Computed values

| compound | case | method | shortest La-C distance (center to ligand) [Å] | longest La-C distance (center to ligand) [Å] | La-Br distance [Å] | smallest Br-La-Cp angle [degrees] | largest Br-La-Cp angle [degrees] | Cp-La-Cp angle [degrees] |
|---|---|---|---|---|---|---|---|---|
| gaseous LaCp2Br⁺ | doublet, cation of: bromobis(cyclopentadienyl)lanthanum | ωB97X-D3(BJ) | 2.698 | 2.966 | 2.730 | 91 | 117 | 126 |